DFT results

HSE gives ordered Sn0.375Si0.625 (R3m, #160) (P = 2 GPa) a computed smallest direct gap of 0.638 eV.
SCAN gives CuLiV4C2 (P-6m2, #187) (remark: doubtful: it includes the strain energy of another functional's geometry) an energy of formation of -0.2 eV per atom.
optPBE-vdW predicts that ordered W0.5Mo0.5Si1.75Ge0.25 (I4mm, #107) has a density of states within about 0.4 eV of the Fermi level of 0.154 states/eV per atom.
r²SCAN gives orthorhombic BaSi2 ((010) in-plane biaxial strain of +1.6%) a lowest optical phonon at the zone centre (negative if imaginary) of 52.38 cm⁻¹.
r2SCAN+SOC gives InTlCa2Br5Cl (P1, #1) (remark: doubtful) a hole mass (harmonic mean over directions) of 2.821 m_e.
HSE gives WZrS2Te2 (P3m1, #156) (remark: doubtful: it includes the strain energy of another functional's geometry) an energy of formation of -0.8 eV per atom.
r²SCAN gives AsSeF (P21/m, #11) (remark: doubtful: it includes the strain energy of another functional's geometry) an energy of formation of -1.0 eV per atom.
GGA-PBEsol predicts that TlCu4Ca (F-43m, #216) has a lowest optical phonon at the zone centre (negative if imaginary) of 90.06 cm⁻¹.
PET-OMAD-S (machine-learned potential) gives Al3Au2 (P-3m1, #164) a volume of 18 Å³ per atom.
vdW-DF predicts that ordered YTlS0.5Se1.5 (P3m1, #156) has a computed band gap of 1.4 eV.
GFN1-xTB (tight binding) predicts that Sn11C (P3m1) has a volume of 30 Å³ per atom.
GFN1-xTB (tight binding) gives ordered W0.25Mo0.75S0.25Se1.75 (P3m1, #156) (P = 4.5 GPa) a computed band gap of 0.7 eV.